crystal	space group	theory	remark	formation energy [eV/atom]
orthorhombic Ru6Ti5Sb	Immm, orthorhombic	GGA-PBEsol	-	-0.67
triclinic Mo2As3P	P1, triclinic	DFT-LDA	doubtful: it includes the strain energy of another functional's geometry	-0.30